Calculated properties

The (11-20) surface of SrCa8Pd6 in R-3 (8.6 Å film) was studied in DFT-PBEsol, where its specific surface energy equals 0.8 J m⁻². A neutral In monovacancy in In1 La1 Y2 in I-4m2 (36-atom cell, chemical potentials of the pure elements) was studied in DFT-HSE06 (remark: doubtful: it includes the strain energy of another functional's geometry), where its defect formation enthalpy ΔHf equals 3.2 eV. the ordered Rb0.5K0.5Cl (110) surface in Fm-3m (thickness t = 5.4 Å) was studied in PET-OMAD-S+D3(BJ) (machine-learned potential), where its specific surface energy equals 0.4 J m⁻². Within DFT (LDA), the Co5 Fe4 (100) surface in I4/mmm (thickness t = 8.4 Å) is found to have a magnetization M of 2.2 Bohr magnetons per atom. Within r2SCAN+D3(BJ), a 2D slab of Hf1 S2 Se2 Ta1 in C2/m (2L) (remark: doubtful) is found to have an E_vac − EF of 5.1 eV. B8 Cr3 W3 in P-1 was studied in DFT-r2SCAN (remark: doubtful), where its E_f equals -0.3 eV/atom. B at the C position in C1 Se1 Ti1 Zr1 in P6_3mc (substituted fraction x = 1/8) was studied in DFT-r2SCAN, where its density of states N(E) averaged over approximately EF ± 0.4 eV equals 0.277 states/eV per atom. Within PET-OMat-S (machine-learned potential), Hf6CrSnPb in P-6 is found to have a bulk modulus B of 100 GPa. Within r2SCAN0, As at the Se position in YSeF (yttrium selenide fluoride) in P-6m2 (5.56% As substitution) (remark: doubtful) is found to have a computed E_LUMO − E_HOMO of 1.748 eV. the Ni2 Y1 Zn4 (001) surface in P4_2/mnm (thickness t = 8.0 Å) was studied in DFT-r2SCAN, where its mean distance to the closest neighbouring atom equals 2.491 Å, its extent of the slab's atomic coordinates along the surface normal equals 6.067 Å and its min. internuclear distance equals 2.442 Å. Within BEEF-vdW, Au1 Pt8 in Immm (remark: doubtful: it includes the strain energy of another functional's geometry) is found to have an E_f of 0.0 eV/atom. A neutral Mg monovacancy (site 1 of 2) in Cd1 Mg2 O4 Zn1 in P4/mmm (simulation box of 32 atoms) was studied in PBE0 (remark: doubtful: the moment doesn't fit the electron count, so bands are partly filled on this k-mesh), where its computed largest energy gap near the Fermi level equals 2.176 eV, its computed E_LUMO − E_HOMO equals 0.000 eV, its net μ_spin per cell equals 1.5 μ_B and its maximum local spin moment equals 0.264 μ_B. the Fe4 Hf5 Mo1 (110) surface in P4/mmm (thickness t = 8.8 Å) was studied in r2SCAN+rVV10, where its density of states N(E) averaged over approximately EF ± 0.2 eV equals 0.871 states/eV per atom, its spin polarization ratio near the Fermi energy equals -26.13 % and its maximum local spin moment equals 2.414 μ_B. SiC (carborundum) in P3m1 was studied in DSH, where its computed largest energy gap near the Fermi level equals 2.881 eV and its computed E_LUMO − E_HOMO equals 2.881 eV. Measurements on SiC (α, P63mc) find a band gap of 3.02 eV (indirect). the As1 Au2 Rb1 S4 (100) surface in I222 (thickness t = 9.3 Å) was studied in vdW-DF-C09, where its valence band maximum below the vacuum level equals 5.5 eV. CsMg2Zn2As3 in P-4m2 was studied in DFT-HSE06, where its computed largest energy gap near the Fermi level equals 1.601 eV and its computed E_LUMO − E_HOMO equals 1.601 eV. O4 Pb1 Zr1 in I4_1/a was studied in MACE-MPA-0 (machine-learned potential) (remark: without LO-TO splitting), where its maximum zone-center phonon frequency (no LO-TO splitting) equals 569 1/cm. Within revTPSS, Cu at the Zn position in ZnSiO3 (zinc metasilicate) in Ibam (substituted fraction x = 1/8) is found to have a net μ_spin per cell of 1 μ_B and a maximum local spin moment of 0.672 μ_B. Within OFR2, Bi at the Mg position in pyrite-type magnesium dioxide (substituted fraction x = 1/16) is found to have a net μ_spin per cell of 0.999 μ_B and a maximum local spin moment of 0.401 μ_B. Within DFT-PBEsol, the In1 Pd4 Y5 (101) surface in P4/mmm (thickness t = 13.7 Å) is found to have an E_vac − EF of 3.8 eV. Pb4SnSSe4 in I4/m was studied in DFT-PBEsol (remark: without LO-TO splitting), where its maximum zone-center phonon frequency (no LO-TO splitting) equals 176 1/cm. Pd1 Ta5 in Cmmm was studied in EAM (force field), where its average volume per atom equals 18 Å³ per atom. the Co2 Sn1 Zr2 (110) surface in Cmmm (thickness t = 14.9 Å) was studied in r2SCAN+rVV10, where its density of states N(E) averaged over approximately EF ± 0.2 eV equals 0.864 states/eV per atom. Ga substituting for Zn in Y3Zn in P4/mmm (1 in 8) was studied in HISS, where its density of states N(E) averaged over approximately EF ± 0.4 eV equals 0.888 states/eV per atom. Within DFT-HSE06, a neutral vanadium monovacancy in F6 Sc1 V1 in Fm-3m (simulation box of 32 atoms) is found to have a net μ_spin per cell of 3 μ_B and a maximum local spin moment of 0.963 μ_B. Ta at the Nb position in Cu1 Nb1 Ru1 in I4mm (substituted fraction x = 1/9) was studied in rev-vdW-DF2, where its density of states N(E) averaged over approximately EF ± 0.4 eV equals 0.712 states/eV per atom. The (110) surface of VW8 in I4/mmm (13.3 Å film) was studied in r2SCAN+rVV10, where its E_vac − EF equals 4.9 eV. Within DFT-r2SCAN, the Mo1 Ta2 Ti6 (11-20) surface in P-3 (thickness t = 3.9 Å) is found to have an E_vac − EF of 4.0 eV. NpCl3 (neptunium(III) chloride) in P6_3/m was studied in TM, where its magnetization M equals 1.0 Bohr magnetons per atom. Within rVV10+U, neutral O in an interstitial position in Al2 Ca1 Pt1 Zn1 in I4mm (simulation box of 25 atoms) is found to have a density of states N(E) averaged over approximately EF ± 0.4 eV of 0.437 states/eV per atom. A thin (010)-oriented layer of Sn1 Ta5 (~14 Å thick ({110} of the parent cubic lattice), outermost Ta replaced by Nb) was studied in PBEsol+DMFT, where its computed Eg equals 0.0 eV. Cu14AlSn in Amm2 was studied in DFT-r2SCAN, where its a equals 8.349 Å, its lattice parameter b equals 5.448 Å and its cell length c equals 8.678 Å.